Compound, Space group, Case, Method, Remark, Result
PdCs2H4, P42/mnm, -, DFT-HSE06, -, computed band-gap energy 4.20 eV
Na2GeMoN4, I-4, "[001] axis strained by +1.6%, remaining dimensions unchanged", DFT-PBEsol, -, lowest zone-center optical phonon frequency (negative if imaginary) 125.1 1/cm; average high-frequency dielectric constant 5.636; polarization-averaged long-wavelength refractive index 2.374; birefringence (n_e − n_o) 0.041
Mg2STe, R3m, "+4.5% biaxial strain parallel to (0001), zero out-of-plane strain", DFT-HSE06, -, computed minimum direct energy gap 2.316 eV
Cd7MgSSe7, P3m1, -, DFT-PBEsol, without LO-TO splitting, highest optical phonon frequency at Γ 299 1/cm